Simulation summary

| Formula | Space group | Case | Theory | Remark | Result |
|---|---|---|---|---|---|
| KVSe2 | P63/mmc | (11-20) surface, 5.2 Å film | PBEsol | doubtful: the gap is so narrow that the bands may be crossed or inverted | theoretical minimum direct band gap 0.136 eV |
| CaRh2In | R-3m | - | PBEsol+DMFT | - | maximum dynamically screened moment of a d shell in the paramagnetic state 0.128 μB; max. instantaneous d moment 1.127 μB; mass enhancement m*/m 1.209 |
| Zr5NbC6 | C2/m | neutral boron interstitial defect (B_i), 36-atom cell, μ_i = μ_i(pure element) | PBEsol | - | energy of formation 2.14 eV |
| CoB | I4_1/amd | manganese incorporated on the cobalt sublattice (Mn_Co), 1 out of 16 | PBEsol+DMFT | - | maximum dynamically screened moment of a d shell in the paramagnetic state 1.356 μB; max. instantaneous d moment 2.215 μB |
| RbScCr2O8 | C2/m | neutral lithium interstitial defect (Li_i), 36-atom cell, μ_i = μ_i(pure element) | SCAN+rVV10 | doubtful: it includes the strain energy of another functional's geometry | energy of formation -2.53 eV |
| spinel Mg2VO4 | - | indium incorporated on the magnesium sublattice (In_Mg), 1 out of 8 | HSE06 | doubtful: the cells may be in different spin or electronic states, so their differences needn't come from the stated change | ΔE_sub 4.08 eV |
| PbN3Cl | P2_1/m | neutral nitrogen vacancy (V_N) (site 3 of 3), 40-atom cell, μ_i = μ_i(pure element) | LDA | doubtful: it includes the strain energy of another functional's geometry | energy of formation 0.86 eV |
| ScAlO3 perovskite | Pnma | Se substituting for Al, 1 in 8 | TASK | doubtful | theoretical widest gap in the density of states around E_F 1.791 eV |
| AgHg3BiO6 | R-3c | - | SCAN+rVV10 | - | theoretical E_g 0.38 eV |
| Nb6ON5 | I4/mmm | - | HSE06 | - | mean density of states in a window of roughly ±0.4 eV centred on E_F 0.441 states/eV per atom |
| RhPoBr | C2/m | two-dimensional structure, 2-layer stack | r2SCAN+D3(BJ) | - | cleaving energy 0.40 J/m² |
| Ca5MgS6 | C2/m | neutral oxygen interstitial defect (O_i), periodic cell with 36 atoms | r2SCAN | - | displacement d_max of the most displaced host atom 0.489 angstrom |
| Rb4Au2O | C2/m | neutral gold vacancy (V_Au), periodic cell with 35 atoms | HSE06 | - | theoretical widest gap in the density of states around E_F 1.450 eV; theoretical highest occupied to lowest unoccupied eigenvalue gap 0.000 eV |
| TiW2Mn | - | (110)-oriented film, ≈9 Å thick, Ti → Hf substitution at the outermost Ti sites | LDA | doubtful | WF 4.80 eV |
| Rb4SeTe | R-3m | (11-20)-oriented surface, film thickness 5.8 Å | HSE06 | - | theoretical E_g 2.27 eV |
| Ir6Zn3Al2Ga | Cmmm | - | r2SCAN | - | volumetric mass density 15.10 g/cm^3; average distance from each atom to its closest neighbor 2.583 angstrom; lattice parameter a 4.238 angstrom; unit-cell parameter b 12.72 angstrom; c 6.012 angstrom; mean nearest-neighbour (NN) distance of aluminum for a coordination number of 8 2.581 angstrom |
| W3Mo2Si10 | I4/mmm | - | r2SCAN+SOC | - | mean density of states in a window of roughly ±0.4 eV centred on E_F 0.100 states/eV per atom |
| NaO | P63/mmc | (11-20) surface, 9.2 Å film | r2SCAN | - | γ_surf 0.84 J/m² |
| BaPtCu | P-6m2 | gold incorporated on the platinum sublattice (Au_Pt), 1 out of 8 | r2SCAN | - | lattice parameter a 4.378 angstrom; c 4.501 angstrom; average distance from the dopant site to its 3 nearest neighbors 2.594 angstrom; per-atom volume change ΔV/V_0 0.990 % |
| In2TeS | R3m | sheet, 3 layers | r2SCAN+D3(BJ) | doubtful | CBM depth below vacuum 5.33 eV |
| TaCrAlC | P6_3mc | (10-10)-oriented surface, film thickness 12.9 Å | HSE06 | doubtful: it includes the strain energy of another functional's geometry | γ_surf 1.35 J/m² |
| GaAlS2Se | Cm | - | HSE06 | - | theoretical minimum direct band gap 3.074 eV |
| K5AuP2 | R-3m | - | mBEEF | - | effective mass of electrons 0.84 m0 |
| CoCu5Sn6 | R-3 | - | HSE06 | - | theoretical E_g 0.00 eV |